Calculated properties

* reaction O2* → 2 O* on Si-terminated Mo3Si(110) precovered with 17.0 O per nm², A = 1.35 nm²: harmonic transition-state theory on rev-vdW-DF2 (remark: this method missed its lab check on clean surfaces' barriers; the surface itself rearranges; the layer rearranges into a lower form than its reference; an adsorbed state may be short-lived; it may split as it lands; the layer has a lower arrangement that the search missed; counts from the reactant's rearranged layer; the search may have missed a lower arrangement of the layer; may include a further rebuilding of the surface) base-10 logarithm of the forward reaction rate constant in s⁻¹ at 200 °C 7.7, base-10 logarithm of the forward reaction rate constant in s⁻¹ at 300 °C 8.6, base-10 logarithm of the forward reaction rate constant in s⁻¹ at 400 °C 9.3
* amorphous InGaZnO$_4$ slab bearing 6.9 OH per square nanometer of surface, those unreacted O-H bonds that were held in place (4 per cell) around the step O-H* + O-ZnEt* → (O)2Zn* + C2H6 (earlier: ZnEt2 binds at O-H and loses Et as C2H6), simulation cell of 1.2 nm²: finite-field PBEsol (remark: not checked against measurements; one small patch, and a learned potential made the glass; the product may have lower forms; each bond is taken as a local mode) combined infrared band strength of their stretches following the step, for polarisation normal to the surface 44 km/mol
* reaction HfCp(NH)Cl* → Hf(HCl)CpN* on Hf/N-terminated HfN(100): harmonic transition-state theory on RPBE//rev-vdW-DF2 (remark: probably too high; no saddle, and the path may rise further; a reactant or product has no intact minimum) base-10 logarithm of the forward reaction rate constant in s⁻¹ at 200 °C -24.5, base-10 logarithm of the forward reaction rate constant in s⁻¹ at 300 °C -17.8, base-10 logarithm of the forward reaction rate constant in s⁻¹ at 400 °C -13.0
* zincblende BN, S$_{N}$–V$_{N}$, charge +1, spin 1/2, about Cs symmetry, nucleus: B with 2 N at 1.55 Å, 1 S at 1.87 Å and 1 B at 2.00 Å, 2.66 Å from the atom with the most spin: r²SCAN on HSE06 geometries (remark: a lower, rearranged state exists) ¹¹B quadrupolar coupling constant C$_Q$ 1.53 MHz, Voronoi spin population of the atom 0.126 electrons
* amorphous oxide of In and Zn in the atomic ratio 1:5, O atom (bonded to 1 In and 3 Zn; 2.61 Å from the defect) at interstitial H (charge +1; as a hydroxyl; nearest metals Zn at 2.4 Å, Zn at 2.4 Å, Zn at 2.5 Å, Zn at 2.8 Å and Zn at 2.8 Å): r²SCAN (remark: not checked against measurements; a learned potential made the glass; without the cell's charged background, about 0.2 eV higher per unit of positive charge; with the core hole its sign may differ) initial-state ΔBE(O 1s) vs. the O mean in the defect-free film 0.31 eV, change in the atom's initial-state O 1s binding energy on introducing the defect -0.01 eV
* amorphous In-Ga oxide (In:Ga = 1:5), O atom (bonded to 1 In and 2 Ga at 1.84 to 2.18 Å), defect-free, quenched sample 3: LAK on r²SCAN geometries (remark: such values missed their lab check; a learned potential made the glass) ¹⁷O quadrupolar coupling constant C_Q -5.34 MHz
* Ti$_3$SiC$_2$ (P6$_3$/mmc, No. 194), vacancy-mediated migration of Mo, occupying the Si lattice site, associated with a missing Si atom: PBEsol on r²SCAN geometries (remark: not checked against measurements) E$_b$(solute–vacancy), with E$_b$ > 0 for attraction 0.03 eV
* monoclinic ZrO2 (P21/c), La on Zr's site next to Ta on Zr's site, charge 0, atom: O with 1 Ta at 1.96 Å and 2 Zr at 2.16 to 2.21 Å, 2.0 Å from the defect: HSE06 ΔSCF on r²SCAN geometries (remark: such values missed their lab check) oxygen 1s core-electron binding energy minus its value at the same site in the defect-free lattice 0.42 eV, O 1s core-level shift with respect to the site-averaged pristine bulk value 0.17 eV
* B diffusion along the coincidence interface of Ru(0001) with β-Si3N4(0001), lattices matched 25:3 by surface cells, in-plane rotation 30°, Si$_3$N$_4$ lattice strained to fit by 2.6% and 2.6%: RPBE (remark: the same calculation in r2SCAN missed its lab check; an idealized interface) B interstitial migration barrier along [2$\bar{1}$$\bar{1}$0] 1.82 eV, B interstitial migration barrier along [01$\bar{1}$0] 1.82 eV
* amorphous oxide of Ga and Zn in the atomic ratio 1:2, Ga atom (with a share of the trapped electrons; neighbours O at 1.89, 1.96 and 1.97 Å; nearest metal Zn at 2.41 Å; 5.71 Å from the defect) at interstitial H (charge -1; as a hydroxyl; nearest metals Zn at 2.2 Å, Zn at 2.4 Å, Zn at 2.4 Å, Zn at 2.5 Å and Zn at 2.6 Å): r²SCAN (remark: a learned potential made the glass; metals trap two of the electrons, and in HSE06 such forms are almost never as stable as charge +1; includes a lasting rearrangement of the glass) excess s-electron population in the atomic sphere over that of the same atom in the absence of the defect 0.14
* Ge(100)-(2×1), with one OH and one H on each dimer, and every OH on the same side of the row, band of the bend of OH bonded to Ge (the lower in wavenumber of 2 such; one mode per cell) at the reacting site after the step O-H* + Hf(NEtMe)4 → O-Hf(NEtMe)3* + HNEtMe, 1.3 nm² cell: GGA-PBEsol (remark: not checked against measurements; the product may have lower forms) infrared band strength per cell for out-of-plane polarisation 14 km/mol
* HCHO on the Si/Ti-terminated (0001) surface of Ti$_5$Si$_3$: detailed balance with unit sticking on rev-vdW-DF2 (remark: this method missed its lab check on binding energies; the program warned about an electronic state) log₁₀ of the desorption rate coefficient in s⁻¹ at 200 °C -15.5, log₁₀ of the desorption rate coefficient in s⁻¹ at 300 °C -9.8, log₁₀ of the desorption rate coefficient in s⁻¹ at 400 °C -5.9
* TaN (P$\bar{6}$m2, No. 187), vacancy-mediated migration of Be, occupying the Ta lattice site, associated with a missing Ta atom: r²SCAN (remark: not checked against measurements; a structure wasn't relaxed in its final electronic state; activation energies built on it missed their lab check) migration barrier E$_m$ (∥ [001]) 3.16 eV, upper limit on the migration energy for diffusion in all three dimensions 3.38 eV, peak energy of the highest impurity–vacancy exchange step, measured from the most strongly bound impurity–vacancy pair 3.16 eV
* wurtzite InN (P63mc), Si on N's site, with the pure elements as reservoirs: r²SCAN with HSE06 band edges (remark: an unsure finite-size correction; not checked against measurements) defect formation energy at mid-gap 0.44 eV
* one C atom replacing Si in the vicinity of the Al$_2$O$_3$/4H-SiC(0001) interface, 1.0 Å into the 4H-SiC from interface 1, the Si face, (0001), of 4H-SiC against Al2O3, at a site bonded to 3 C + 1 O, Fermi level at the VBM of 4H-SiC, against graphite and Si: HSE (remark: one site in one model; includes a wider rearrangement of the stack; not converged with the cell's size; an unsure charge correction; not checked against measurements) formation energy of the defect with charge q = -2 9.30 eV
* borophosphosilicate glass with a 3:2:14 molar ratio of boron to phosphorus to silicon (model composition Si$_{28}$B$_6$P$_4$O$_{75}$), reaction B-O + H2S → B-SH + H-O of one molecule with one B-O bond, B–O scission at a site chosen as representative, 1.35 Å bond, target B bound to 3 O, leaving-group O shared by 1 B and 1 Si with a bridging angle of 142°: PBE0-D3(BJ) on r²SCAN+rVV10 geometries (remark: the glass is a bond-switching model) calculated E$_g$ (Γ point, unreacted cell without the molecule) 7.81 eV, calculated supercell band gap at Γ with the unreacted molecule nearby 6.48 eV, calculated supercell bandgap at the Γ point in the transition state 7.22 eV, calculated Γ-point band gap of the product supercell 6.73 eV
* V_O with 2 added H near the a-HfO$_2$/a-SiO$_2$ interface, at a depth of 1.5 Å in amorphous SiO$_2$ from interface 1: HSE (remark: one site in one model; this method missed its lab check) isotropic Hf-177 hyperfine coupling constant of the atom with the largest spin density, charge state +1 250.8 MHz
* wurtzite AlN (P63mc), Fe on Al's site, charge -1, spin 2, about Cs symmetry, nucleus: Al with 4 N at 1.86 to 1.90 Å, 3.05 Å from the atom with the most spin: PBEsol on HSE06 geometries (remark: not a gapped ground state in this method; the isotropic part lacks core polarization) ²⁷Al isotropic hyperfine coupling constant 3.63 MHz, ²⁷Al anisotropic hyperfine constant b (A∥ = a + 2b) 0.71 MHz
* diffusion of the Si self-interstitial along the coincidence interface of tetragonal MoSi2(110) with Ta-terminated WC-type TaN(0001), lattices matched 4:9 by surface cells, in-plane rotation 0.1°, TaN lattice strained to fit by 2.8% and 2.5%: RPBE (remark: the same calculation in r2SCAN missed its lab check; an idealized interface) ΔE$_m$ ([$\bar{1}$11]) 0.89 eV, E$_m$ (in-plane, ⊥ [$\bar{1}$11]) 0.89 eV, migration barrier along the easiest direction, referenced to bulk 0.51 eV, migration barrier in the easiest direction minus the bulk's, plus the segregation energy -1.39 eV
* first intermediate in the aqueous cleavage of the Si-O bond of SiF3-OHf(OH)3 (a cluster model of a silicate of Hf) by water, 3 further explicit waters, in pure water, associative path; at this point: adduct: B3LYP-D4/C-PCM length of the Si–O bond to the leaving group 1.631 angstrom
* HfZrO4 (Cmmm), Co on Hf's site, in the growth that favours it most, with chemical potentials relative to the elements of -1.77 eV for Co and -9.21 eV for Hf: r²SCAN with HSE06 band edges (remark: the host itself is unstable; the chemical potentials are unsure; not checked against measurements) defect formation energy at mid-gap 0.59 eV
* polar Pca2_1 HfO$_2$(111) slab between the (0001) faces of two ruthenium electrodes shorted together, 6 cation planes thick, hcp Ru strained to fit the film, abrupt single-domain model, polarization counted from cubic fluorite, with 1/2 H added for each outermost cation at its top interface: r²SCAN+rVV10 (remark: not checked against measurements) Φ$_{Bn}$(P↑) − Φ$_{Bn}$(P↓), averaged over both interfaces -0.14 eV, E$_{up}$ − E$_{down}$ per unit area -0.16 J/m^2, first-order offset voltage applied to the top electrode to make P$_{up}$ and P$_{down}$ equally stable 0.24 V
* clean CoSi$_2$(111) (Si-Co-Si trilayer at the surface) after uptake of 12.8 S/nm², cell area 1.10 nm²: r²SCAN+rVV10 (remark: a rebuilt layer, which a real surface needn't reach) mean Bader charge (added S bonded to 1 Co and 2 Si, with at least one of those over 0.6 Å above it) -1.24 e, mean S-Co bond length (added S bonded to 1 Co and 2 Si, with at least one of those over 0.6 Å above it) 2.354 Å, mean S-Si bond length (added S bonded to 1 Co and 2 Si, with at least one of those over 0.6 Å above it) 2.186 Å
* corundum (Al$_2$O$_3$), point defect Sc$_{Al}$, charge state -1, 1 unpaired electron, free-carrier scattering neglected, defect concentration 1 × 10²⁰ cm⁻³: HSE06 (partly with r²SCAN force constants) + T-matrix and Boltzmann transport (remark: the same calculation in r2SCAN missed its lab check on dopants that give free carriers; the defect's scattering is probably a little low; leaves out scattering by the defect's spin or reorientation) ⟨τ$_{ph}$-def⁻¹⟩ at 2 THz 1.0 ns⁻¹, ⟨τ$_{ph}$-def⁻¹⟩ at 3 THz 6.2 ns⁻¹, ⟨τ$_{ph}$-def⁻¹⟩ at 4 THz 29 ns⁻¹, ⟨τ$_{ph}$-def⁻¹⟩ at 6 THz 190 ns⁻¹, ⟨τ$_{ph}$-def⁻¹⟩ at 8 THz 130 ns⁻¹, ⟨τ$_{ph}$-def⁻¹⟩ at 12 THz 140 ns⁻¹